First-principles data

At the r2SCAN ΔSCF on r2SCAN+rVV10 geometries level, a surface Si atom (bonded to N and Si, and to F and N of the adsorbate; 0.4 Å below the adsorbate-free surface's top heavy atom) beside reacted NF3 (split into N (on Si) and 3 × F (on Si)) on Si(100)-(2×1), with one NH2 and one H on each dimer, and every NH2 on the same side of the row (coverage 0.85 per nm²) (remark: other products may be lower) shows a binding energy E<sub>b</sub> of the silicon 2p3/2 level with respect to the vacuum level of the surface without adsorbates (calibrated to one measured line) of 105.78 eV, an E<sub>B</sub>(Si 2p3/2) − E<sub>B</sub>(substrate Si 2p3/2) of 2.54 eV, a Si 2p3/2 core-level shift excluding final-state screening, relative to the same line of the substrate of 1.29 eV and a final-state (screening) contribution to the Si 2p3/2 binding energy shift from the substrate line of 1.25 eV.
At the PBEsol ΔSCF on r2SCAN+rVV10 geometries level, a surface Si atom (bonded to 3 N; 0.2 Å below the adsorbate-free surface's top heavy atom) beside reacted BCl3 (split into BCl2 (on N) and Cl (on Si)) on bare β-Si3N4(10-10) (coverage 0.76 per nm²) (remark: its lab check passed, but had no case like this; other products may be lower) shows a binding energy E<sub>b</sub> of the silicon 2p3/2 level with respect to the vacuum level of the surface without adsorbates (calibrated to one measured line) of 108.20 eV and an E<sub>B</sub>(Si 2p3/2) − E<sub>B</sub>(substrate Si 2p3/2) of 0.93 eV.
According to PBEsol ΔSCF on r2SCAN+rVV10 geometries, a surface Si atom (bonded to Cl, Si and 2 Ge, and to N of the adsorbate; 1.7 Å below the adsorbate-free surface's top heavy atom) beside intact adsorbed Hf(NMe2)4 on Si<sub>0.5</sub>Ge<sub>0.5</sub>(100)-2×1 with 1 ML of Cl (one on every dimer atom) (coverage 0.82 per nm²) (remark: its lab check passed, but had no case like this; one random arrangement of the alloy; at best metastable, as a reacted form is lower; less sure, as electrons probably drifted into a level that the hole pulls down) has a binding energy E<sub>b</sub> of the silicon 2p3/2 level with respect to the vacuum level of the surface without adsorbates (calibrated to one measured line) of 106.41 eV and an E<sub>B</sub>(Si 2p3/2) − E<sub>B</sub>(substrate Si 2p3/2) of 1.05 eV.